{"compound": "AlN", "system": "Vac_Al-Mg_Al associate, charge 0, spin 1, about Cs symmetry, nucleus: Al with 4 N at 1.87 to 1.88 Å, 5.11 Å from the atom with the most spin, mean of 2 alike", "method": "DD-PBE0 on HSE06 geometries", "remark": "the ground state is unsure; may be spin-contaminated", "quadrupole coupling eQVzz/h of ²⁷Al [MHz]": 2.96, "net spin on the atom (in its Voronoi cell) [electrons]": 0.001}
{"compound": "corundum (Al₂O₃)", "system": "Zr_Al-Cl_O associate, charge +1, spin 1/2, about C1 symmetry, nucleus: Al with 5 O at 1.77 to 2.03 Å and 1 Cl at 2.13 Å, 4.09 Å from the atom with the most spin", "method": "r2SCAN on HSE06 geometries", "remark": "the sign means little, as η is near 1", "quadrupole coupling eQVzz/h of ²⁷Al [MHz]": -5.63}